Simulation summary

Within HSE06+D3(BJ), InGa2TeSe2 (space group P3m1) (+1.2% biaxial strain in the (0001) plane) is found to have a calculated band gap of 0.67 eV. Within HLE16, RbSrCaO₆I (space group #146) (pressurized to 5 GPa) is found to have a calculated band gap of 3.32 eV. GeSiC (space group #156) (pressurized to 9 GPa) was studied in HSE06 hybrid DFT, where its density of states within about 0.2 eV of the Fermi energy equals 0.153 states/eV per atom. Within GGA-PBEsol, GaAl2P3 (space group Imm2) is found to have a static refractive index n(0) averaged over directions of 3.006. Within Tersoff (force field), wurtzite GaN (space group P63mc) (+2.4% uniaxial strain along [1-100]) is found to have an E(ε) − E(0) of 5.308 meV/atom and a stress along the uniaxial loading direction (positive for tension) of 6.295 GPa. Sc₂GeTe (space group #166) was studied in GGA-PBEsol, where its bulk modulus B_0 equals 74 GPa. Ge₅C (space group #156) was studied in HSE06 hybrid DFT, where its calculated band gap equals 0.00 eV. Y₂TeS (space group #166) was studied in HSE06 hybrid DFT, where its density of states within about 0.2 eV of the Fermi energy equals 0.241 states/eV per atom and its average Fermi velocity equals 3.997 10⁵ m/s. Within GGA-PBEsol, NbCoGe (space group #186) is found to have an enthalpy of formation of -0.51 eV/atom. Within r2SCAN meta-GGA, ottemannite (tin sesquisulfide) (space group #62) (+0.5% uniaxial strain parallel to [010]) is found to have a calculated direct band gap of 1.101 eV. Within GGA-PBEsol, BaAl5 (space group P6/mmm) (on the lattice of BaGa5) is found to have an electrical resistivity at 300 K of 21.2 uOhm cm. Within optB88-vdW, CoAl₄ (space group #139) (shear strain of +1.12% between the [110] and [001] directions) is found to have a density of states within about 0.2 eV of the Fermi energy of 0.422 states/eV per atom.